{"compound": "gaseous SbCl2(NEt2)", "system": "name: dichloro(diethylamido)antimony", "method": "binary-encounter-Bethe (BEB) theory on Hartree-Fock orbitals with an ωB97M-V threshold", "remark": "this method missed its lab check", "peak total electron-impact ionization cross section [Å²]": 22.7}
{"compound": "wurtzite aluminium nitride", "system": "Ge–Mg complex (Ge_{Al}–Mg_{Al}), charge +1, spin 1/2, about Cs symmetry, nucleus: Al with 4 N at 1.87 to 1.91 Å, 1.91 Å from the atom with the most spin", "method": "DD-PBE0 on HSE06 geometries", "remark": "the isotropic part lacks core polarization", "isotropic ²⁷Al hyperfine coupling a [MHz]": -26.7, "axial ²⁷Al hyperfine coupling b (A∥ = a + 2b) [MHz]": 1.16}
{"compound": "Si–N bond cleavage by aqueous H2PO4⁻ in the silicon nitride cluster model Si(NHSiH3)2(NH2)-NH2", "system": "3 additional explicit H₂O, etchant at 1 mol L⁻¹, associative reaction path", "method": "PBE0-D3(BJ)/SMD//B3LYP-D4", "remark": "this method missed its lab check", "Gibbs energy of the third transition state relative to the separated reactants (Si-N breaks, 25 °C) [kJ/mol]": -6.0, "Gibbs energy of the product complex relative to the separated reactants (25 °C) [kJ/mol]": -59.1}
{"compound": "one Re atom on free-standing monolayer 1H-WS2 with O in place of one S of the upper face", "method": "HSE06+rVV10 on r2SCAN+rVV10 geometries", "remark": "the same calculation in r2SCAN+rVV10 missed its lab check; a lower state that displaces an atom of the sheet isn't counted", "binding energy (at its deepest site, against the free atom, positive if bound) [eV]": 2.17, "energy relative to an adatom on the pristine sheet (at its deepest site) [eV]": -1.34}